First-principles data

compound & system & method & remark & free-surface segregation energy from a substitutional site in bulk Cu (negative if bound) (solute left where the cleavage finds it) [eV] \\
\hline
Co at the Σ5 (001) twist grain boundary in fcc Cu & one solute atom per 0.64 nm² & r2SCAN & not checked against measurements & 0.11 \\